First-principles data

VMo₂NbS₈ (Cm, no. 8) by vdW-DF-C09 → density of states within about 0.4 eV of the Fermi energy 0.553 states/eV per atom
Pt₄Al₃In₃ (Cm, no. 8) by DFT (r2SCAN) → density of states within about 0.4 eV of the Fermi energy 0.188 states/eV per atom, ΔH_mix relative to Pt₂In₃ (P3̄m1) and Pt₂Al₃ (P3̄m1) 39.46 meV atom⁻¹
B2 VRu (Pm-3m), Mn substituting for V, 25% Mn by HISS (remark: doubtful: the cells may be in different spin or electronic states, so their differences needn't come from the stated change) → density of states within about 0.4 eV of the Fermi energy 0.408 states/eV per atom
ScAl2Si (I-4m2), Pb substituting for Si, 20% Pb by HSE12 → density of states within about 0.4 eV of the Fermi energy 0.286 states/eV per atom
Ru₂Al₁₁Pb (P1, no. 1), two solute atoms far from each other by r2SCAN+SOC (remark: doubtful: the average over energy may be far from the value at the Fermi level itself, and can even change the other way) → density of states within about 0.4 eV of the Fermi energy 0.279 states/eV per atom
Ir₂Si (Pnma, no. 62), Au_Si, on 1 of 8 sublattice sites by DFT (LDA) → density of states within about 0.4 eV of the Fermi energy 0.576 states/eV per atom
La6In2NO (Fm-3m), neutral O vacancy, 40-atom cell by OFR2 → density of states within about 0.4 eV of the Fermi energy 0.673 states/eV per atom
CaSb₃ (C2/m, no. 12), Oᵢ (q = 0), 32-site supercell by HISS (remark: doubtful: the cells may differ in a second way, such as a distortion that only some of them made, so their differences needn't come from the stated change) → density of states within about 0.4 eV of the Fermi energy 0.058 states/eV per atom
Mo₃VS₄Te₄ (Pm, no. 6), I_Te (site 3 of 4), on 1 of 8 sublattice sites by BEEF-vdW → density of states within about 0.4 eV of the Fermi energy 0.445 states/eV per atom
LaY₃Ag₂ (P4/mmm, no. 123), Ca_Y (8-fold site), on 1 of 12 sublattice sites by DFT (PBEsol) → density of states within about 0.4 eV of the Fermi energy 1.042 states/eV per atom
Nb₂CN (P6₃/mmc, no. 194), Cl_C, on 1 of 8 sublattice sites by DFT (PBEsol) → density of states within about 0.4 eV of the Fermi energy 0.417 states/eV per atom
Mn₂Rh₃Ge (P3̄m1, no. 164), Rh_Ge (q = 0), 36-site supercell by hybrid DFT (HSE06) → density of states within about 0.4 eV of the Fermi energy 0.261 states/eV per atom, spin polarization P close to the Fermi level 9.50 %, total spin magnetic moment of the cell 58.75 Bohr magnetons, largest local spin magnetic moment μ_spin 4.175 Bohr magnetons
sudovikovite (PtSe₂), Sc_Pt, on 1 of 9 sublattice sites by GFN1-xTB (tight binding) → density of states within about 0.4 eV of the Fermi energy 0.422 states/eV per atom
Au₄In₃Sb (I4/mmm, no. 139) by hybrid DFT (HSE06) (remark: doubtful) → density of states within about 0.4 eV of the Fermi energy 0.284 states/eV per atom
Pt2Sn3 (P63/mmc), V substituting for Sn (6-fold site), 5.56% V by hybrid DFT (HSE06) → density of states within about 0.4 eV of the Fermi energy 0.274 states/eV per atom, spin polarization P close to the Fermi level 4.63 %, total spin magnetic moment of the cell 2.8 Bohr magnetons, largest local spin magnetic moment μ_spin 2.742 Bohr magnetons
Ta₆CrAlC₄ (P6̄m2, no. 187), Al_Ta (q = 0) (site 1 of 3), 48-site supercell by hybrid DFT (HSE06) → density of states within about 0.4 eV of the Fermi energy 0.223 states/eV per atom
face-centered tetragonal In by optPBE-vdW → density of states within about 0.4 eV of the Fermi energy 0.465 states/eV per atom
FePtPdNi (I-4m2), neutral Pt-on-Pd antisite, 32-atom cell by r2SCAN+rVV10 → density of states within about 0.4 eV of the Fermi energy 0.730 states/eV per atom, spin polarization P close to the Fermi level -61.30 %, total spin magnetic moment of the cell 39.31 Bohr magnetons, largest local spin magnetic moment μ_spin 3.427 Bohr magnetons
Ba3MnSb2O6 (P-3m1) by DFT (PBEsol) → density of states within about 0.4 eV of the Fermi energy 0.198 states/eV per atom, spin polarization P close to the Fermi level 19.93 %, G_H 46.02 GPa, Hill-averaged Young's modulus 114.7 GPa, stiffness matrix element C11 148.7 GPa, stiffness matrix element C12 47.26 GPa
CV₂ (P3̄m1, no. 164) by DFT (PBEsol) → density of states within about 0.4 eV of the Fermi energy 0.641 states/eV per atom
CoCu3Al4 (P4/mmm) by DFT (r2SCAN) → density of states within about 0.4 eV of the Fermi energy 0.207 states/eV per atom, spin polarization P close to the Fermi level -1.82 %, largest local spin magnetic moment μ_spin 0.840 Bohr magnetons
Co₂AlSi₂ (P3̄m1, no. 164), Ni_Co, on 1 of 18 sublattice sites by optB86b-vdW → density of states within about 0.4 eV of the Fermi energy 0.306 states/eV per atom
Hf₂GeSb (R3m, no. 160), Nᵢ (q = 0), 28-site supercell by BEEF-vdW → density of states within about 0.4 eV of the Fermi energy 0.461 states/eV per atom
PtPd9Ag2 (P4/mmm) by hybrid DFT (HSE06) → density of states within about 0.4 eV of the Fermi energy 0.929 states/eV per atom